- Al in Fm-3m, randomly distributed substitutional P on Al sites, 2.9 per 100 lattice sites, atoms at rest, averaged over directions: r2SCAN + Kubo-Greenwood on PBEsol geometries (remark: not checked against measurements) residual resistivity ρ0 6.7 μΩ·cm, ρ_res/c (c = defect concentration) 2.3 μΩ cm per % of sites
- NiSi in Pnma, randomly placed Ge atoms on Si sites, 12.0 per 100 lattice sites, or 24% of the Si sites, atoms at rest, averaged over directions: PBEsol + Kubo-Greenwood (remark: not checked against measurements; the extrapolation to zero broadening is over 20% unsure; may be somewhat high, as the method gives the perfect crystal a resistivity too) residual resistivity ρ0 5.1 μΩ·cm, ρ_res/c (c = defect concentration) 0.43 μΩ cm per % of sites
- Ni2Al3 in P-3m1, site-exchange disorder, long-range order parameter 0.90, where 1 is ordered and 0 random, atoms at rest, averaged over directions: LDA + Kubo-Greenwood on PBEsol geometries (remark: not checked against measurements) residual resistivity ρ0 38.5 μΩ·cm
- Mo3Si in Pm-3n, randomly placed Si atoms on Mo sites, 6.2 per 100 lattice sites, or 8% of the Mo sites, atoms at rest, averaged over directions: PBEsol + Kubo-Greenwood (remark: not checked against measurements) residual resistivity ρ0 75.3 μΩ·cm, ρ_res/c (c = defect concentration) 12 μΩ cm per % of sites
- TiAl in P4/mmm, site-exchange disorder, long-range order parameter 0.00, where 1 is ordered and 0 random, atoms at rest, averaged over directions: LDA + Kubo-Greenwood on PBEsol geometries (remark: not checked against measurements) residual resistivity ρ0 152 μΩ·cm
- W2N in I41/amd, randomly distributed substitutional Al on W sites, 3.1 per 100 lattice sites, or 5% of the W sites, atoms at rest, averaged over directions: LDA + Kubo-Greenwood on PBEsol geometries (remark: not checked against measurements) residual resistivity ρ0 57.3 μΩ·cm, ρ_res/c (c = defect concentration) 18 μΩ cm per % of sites
- ZrSi in Cmcm, random vacancies on the Zr sublattice, 6.2 per 100 lattice sites, or 12% of the Zr sites, atoms at rest, averaged over directions: r2SCAN + Kubo-Greenwood on PBEsol geometries (remark: not checked against measurements) residual resistivity ρ0 189 μΩ·cm, ρ_res/c (c = defect concentration) 30 μΩ cm per % of sites
- TaN in P-6m2, randomly placed N vacancies, 11.8 per 100 lattice sites, or 24% of the N sites, atoms at rest, averaged over directions: r2SCAN + Kubo-Greenwood on PBEsol geometries (remark: not checked against measurements; unreliable and perhaps mostly an artifact, as the method gives even the perfect crystal a sizable resistivity; the host has few or slow carriers, so it may be off severalfold) residual resistivity ρ0 550 μΩ·cm, ρ_res/c (c = defect concentration) 47 μΩ cm per % of sites
- TiSi2 in Fddd, randomly placed P atoms on Si sites, 2.9 per 100 lattice sites, or 4% of the Si sites, atoms at rest, averaged over directions: LDA + Kubo-Greenwood on PBEsol geometries (remark: not checked against measurements; the extrapolation to zero broadening is over 20% unsure; may be somewhat high, as the method gives the perfect crystal a resistivity too) residual resistivity ρ0 5.4 μΩ·cm, ρ_res/c (c = defect concentration) 1.9 μΩ cm per % of sites
- Ni2Si in Pnma, antisite disorder, long-range order parameter 0.91, where 1 is ordered and 0 random, atoms at rest, averaged over directions: PBEsol + Kubo-Greenwood (remark: not checked against measurements) residual resistivity ρ0 62.1 μΩ·cm
- RhAl in Pm-3m, randomly distributed substitutional Rh on Al sites, 6.1 per 100 lattice sites, or 12% of the Al sites, atoms at rest, averaged over directions: PBEsol + Kubo-Greenwood (remark: not checked against measurements) residual resistivity ρ0 173 μΩ·cm, ρ_res/c (c = defect concentration) 28 μΩ cm per % of sites
- IrSi in Pnma, randomly placed Si atoms on Ir sites, 6.0 per 100 lattice sites, or 12% of the Ir sites, atoms at rest, averaged over directions: PBEsol + Kubo-Greenwood (remark: not checked against measurements; part may come from the host's own distortion; a cell changed shape, which a film might not allow) residual resistivity ρ0 258 μΩ·cm, ρ_res/c (c = defect concentration) 43 μΩ cm per % of sites